First-principles data

Task: estimate the LC-ωPBE-D3(BJ)/SMD//B3LYP-D4 result for the aqueous reaction HF + GeF2(OH)(GeH3) → GeH4 + GeF3(OH) (undissociated molecules at 1 mol/L in pure water, no explicit solvent) (remark: checked against only a few measurements; the continuum hydrates HF too weakly).
Answer: Gibbs energy of reaction at 25 °C 9.7 kJ/mol

Task: estimate the r2SCAN+rVV10 + harmonic transition-state theory on rescaled r2SCAN geometries and vibrations result for P diffusing interstitially in rhodium silicide in Pnma, orthorhombic (P on the Si site with that Si atom displaced, slowest direction, along [100]) (remark: not checked against measurements; the lowest interstitial has a host atom off its site, which may take a high barrier to reach; in the undisturbed crystal it would dissolve less, bind to vacancies more strongly and perhaps move faster; one saddle of the network is mostly a move of host atoms, with an assumed prefactor; one hop wasn't confirmed by a DFT saddle, so a barrier may be higher; most of the impurity would be trapped at vacancies, so a measured diffusivity would be lower; reaching this path from the most stable site may cost more).
Answer: log10 of the diffusivity in m²/s (100 °C) -25.7, log10 of the diffusivity in m²/s (400 °C) -17.5, log10 of the diffusivity in m²/s (800 °C) -13.6, activation energy of diffusion (Arrhenius slope at 400 °C) 1.37 eV and log10 of the diffusion prefactor D0 in m²/s (400 °C) -7.2

Task: estimate the TASK result for C on Ga's site with added H near the interface of Al2O3 on GaN(0001) (1.3 Å inside GaN from interface 1, Al₂O₃/GaN on the (0001) Ga face) (remark: one site in one model; shallow levels aren't counted; the passivant doesn't stay bonded at the defect; includes a wider rearrangement of the stack; its depth differs with its charge).
Answer: stable charge with the Fermi level at the VBM of GaN 2 e and stable charge with the Fermi level at the CBM of GaN -2 e

Task: estimate the DFT-HSE06 result for Al on the La site (AlLa) in A-lanthanum oxide.
Answer: highest stable charge 3 e and lowest stable charge -1 e

Task: estimate the ωB97X-D3(BJ) result for the post-reaction complex of the ligand exchange Mo(CH₂CHCH₂)₄ + Si₂H₆ → MoH(CH₂CHCH₂)₃ + CH₂CHCH₂SiH₂SiH₃ in the gas phase (spin singlet).
Answer: entropy at 298 K and 1 bar relative to the separated reactants -135.6 J/(mol K), Mo-Si distance (additional bond between the two reactants) 2.67 Å, Mo-Si Mayer bond order (additional bond between the two reactants) 0.44, Mo-H distance (additional bond between the two reactants) 1.75 Å, Mo-H Mayer bond order (additional bond between the two reactants) 0.45 and total Hirshfeld charge on the first reactant's atoms 0.09 e

Q: What does r2SCAN with half a core hole give for an O atom (neighbours Ga at 1.98 Å (which has 4 O), Ga at 2.08 Å (5 O), In at 2.24 Å (5 O), In at 2.29 Å (5 O); 2.19 Å from the defect) at an O vacancy (charge +2; the missing O was bonded to 2 In and 1 Ga; nearest metals In at 2.3 Å, Ga at 2.3 Å, In at 2.4 Å, Ga at 3.2 Å and In at 3.4 Å) in non-crystalline In-Ga oxide of metal composition In:Ga = 3:1 (broadened by 1 eV, energy scale aligned to the experimental peak of ZnO) (remark: not checked against measurements; a learned potential made the glass; includes a lasting rearrangement of the glass)?
A: The peak cross-section of the O K-edge absorption (1st of 2 peaks) is 1.04 Mb and the peak cross-section of the O K-edge absorption (2nd of 2 peaks) is 0.89 Mb.

Task: estimate the binary-encounter-Bethe (BEB) theory on G0W0 levels//ωB97X-D3(BJ) result for gaseous Cu(OH)(Me-amd) (name: (N,N'-dimethylacetamidinato)(hydroxo)copper) (remark: not checked against measurements).
Answer: total electron-impact ionization cross section at 50 eV 18.3 Å², total electron-impact ionization cross section at 70 eV 20.0 Å², total electron-impact ionization cross section at 100 eV 20.2 Å², total electron-impact ionization cross section at 200 eV 17.3 Å², total electron-impact ionization cross section at 500 eV 10.9 Å² and total electron-impact ionization cross section at 1000 eV 6.85 Å²

Task: estimate the DFT-HSE06 result for W on Ga's site with added H near the interface of amorphous Al2O3 on β-Ga2O3(-201) (0.3 Å into the β-Ga2O3 from interface 1) (remark: one site in one model; the passivant doesn't stay bonded at the defect).
Answer: net spin moment (charge state +3) 1 μB and largest Hirshfeld spin of one atom, on W (charge state +3) 0.72 μB

Q: What does DFT-HSE06 give for Ge on Y's site next to N on O's site in cubic Y2O3 in Ia-3 (charge +1, spin 1/2, on the Y site with 6 O at a mean 2.28 Å, about C1 symmetry, nucleus: O with 4 Y at 2.19 to 2.31 Å, 4.69 Å from the atom with the most spin)?
A: The principal ¹⁷O hyperfine value (smallest in size) is -1.72 MHz, the principal ¹⁷O hyperfine value (middle in size) is -1.88 MHz, the principal ¹⁷O hyperfine value (largest in size) is -5.45 MHz and the core-polarization part of the isotropic ¹⁷O hyperfine coupling is 0.87 MHz.

Q: What does DFT-HSE06 give for As on O's site in monoclinic ZrO2 in P21/c (on the O site with 3 Zr neighbours at a mean 2.09 Å, net spin 0 μB at charge +1 and 1 μB at charge 0, in a metastable form at charge +1) (remark: it has rearranged away from the named sites; one charge is never the lowest (negative U); the carrier changes its orbital on the way; from an extrapolated curve; such barriers missed their lab check, and real ones can be far lower)?
A: The classical capture barrier from the configuration-coordinate curves (electron capture at charge +1) is 0.00 eV.

Q: What does DFT-r2SCAN give for a Zn atom (bonded to 4 O; 2.85 Å from the defect) at an O vacancy holding two H (charge +2; as one H on metal and a hydroxyl; the missing O was bonded to 3 In and 1 Zn; nearest metals Zn at 1.8 Å, In at 2.2 Å, In at 2.3 Å, In at 2.8 Å and In at 3.0 Å) in non-crystalline In-Zn oxide of metal composition In:Zn = 1:1 (remark: such values missed their lab check; a learned potential made the glass)?
A: The quadrupole coupling C_Q of ⁶⁷Zn is 11.1 MHz and the field-gradient asymmetry η is 0.86.

Task: estimate the r2SCAN ΔSCF result for an O atom (of a hydroxyl; neighbours Ga at 2.00 Å (which has 5 O), Ga at 2.14 Å (5 O), Zn at 2.15 Å (4 O); H at 0.976 Å; 0.98 Å from the defect) at interstitial H (charge -1; as a hydroxyl; nearest metals Ga at 2.5 Å, Zn at 2.6 Å, Ga at 2.7 Å, Zn at 2.7 Å and Zn at 2.9 Å) in non-crystalline Ga-Zn oxide of metal composition Ga:Zn = 2:1 (remark: a learned potential made the glass; metals trap two of the electrons; includes a lasting rearrangement of the glass; without the cell's charged background, about 0.2 eV higher per unit of positive charge).
Answer: core-level O 1s binding-energy shift (relative to its element's mean in the defect-free film) 0.48 eV